Compound & Space group & Case & Method & Remark & Result \\
\hline
CoCu₄Nb & F-43m, No. 216 & - & HSE & - & formation energy 0.30 eV atom⁻¹ \\
BaCd₃O₄ & Cmmm, No. 65 & - & HSE & doubtful & calculated band gap 0.84 eV \\
WCo2 & Fd-3m & spins ferromagnetic & r²SCAN & - & near-Fermi-level density of states (DOS, window half-width ≈ 0.2 eV) 1.080 states/eV per atom; electron spin polarization in an energy window around EF -8.88 %; maximum spin magnetic moment on a single atom 1.692 μB \\
SSbSc₂ & R-3m, No. 166 & - & GGA-PBEsol & - & Debye temperature ΘD from the average sound velocity 386.6 K \\